Computed values

* rhombohedral DyRbS2 in R-3m, #166, hydrogen interstitial (H_{i}): hybrid DFT (HSE06) (remark: 4f levels left out) transition level above valence band (+1/-1) 2.13 eV, transition level below conduction band (+1/-1) 1.06 eV
* tetragonal As2O3 in P42/n, #86: r2SCAN+rVV10 exfoliation energy 12.8 meV/Å², exfoliation energy 61 meV/atom, exfoliation energy without relaxing the layer 18.7 meV/Å², layer ionisation energy 6.65 eV, layer electron affinity 2.24 eV